Calculated properties

transition-state theory on r2SCAN+rVV10 run on clean copper (111) surface, reaction Hf(NMe2)4 → C8H23HfN4* + H* (by C-H scission; Hf(NMe2)4 = tetrakis(dimethylamido)hafnium) at a full inhibitor layer of 1,3-diisopropylimidazol-2-ylidene (bound by IiPr → IiPr*; 1.3 per nm²), less one molecule per cell,, A = 1.48 nm², P = 10 Pa (remark: not checked against measurements; an unconfirmed saddle; with estimated vibrations) finished: Arrhenius activation energy of the reaction from the adsorbed state (250 °C) = 0.84 eV, log10 of the prefactor of the reaction from the adsorbed state in s⁻¹ (250 °C) = 13.1, log10 of the rate constant of the reaction from the adsorbed state in s⁻¹ (250 °C) = 5.0, log10 of the reaction probability per collision (250 °C) = -2.5
transition-state theory on ωB97M-V//r2SCAN+rVV10 run on hydroxyl-covered (-111) face of monoclinic-phase HfO2 with 2.3 singly coordinated and 2.3 bridging OH species per nm², butanethiol adsorbed, A = 1.31 nm², P = 10 Pa (remark: not checked against measurements) finished: log10 of the equilibrium fractional coverage by the intact molecule, ignoring reactions (250 °C) = -2.4
transition-state theory on optB88-vdW//r2SCAN+rVV10 run on clean rhodium (111) surface, reaction C4H9S* → C4H8 + SH* at a full inhibitor layer of butanethiol (bound by BuSH → C4H9S* + ½ H2; 7.0 per nm²), surface cell area 0.99 nm² (remark: r2SCAN+rVV10 missed its lab check on layers' densities and losses; its electronic state is in doubt; r2SCAN+rVV10's magnetism here may be an artefact; with estimated vibrations) finished: log10 of the rate constant of desorption of the gaseous product in s⁻¹ (250 °C) = 13.0
transition-state theory on optB88-vdW//r2SCAN+rVV10 run on clean cobalt (0001) surface, reaction CoCp(CO)2 → Co(C5H5)(CO)* + CO* (CoCp(CO)2 = dicarbonyl(cyclopentadienyl)cobalt) at a full inhibitor layer of acetylacetone (enol) (bound by Hacac → C5H7O2* + ½ H2; 2.7 per nm²), A = 1.47 nm², P = 10 Pa (remark: not checked against measurements; from a constrained structure, not a true saddle; the inhibitors move aside, over an unknown barrier; the top may be a constrained point on the way into the layer; with estimated vibrations) finished: Arrhenius activation energy of the reaction from the adsorbed state (250 °C) = 1.37 eV, log10 of the rate constant of the reaction from the adsorbed state in s⁻¹ (250 °C) = -1.6, log10 of the reverse rate constant in s⁻¹ (250 °C) = -10.2, log10 of the reaction probability per collision (250 °C) = -13.6